## alpha-cristobalite aluminum phosphate
DD-r²SCANH results
excess of the smallest direct bandgap over the fundamental bandgap at the DD-r2SCANH level: 0.00 eV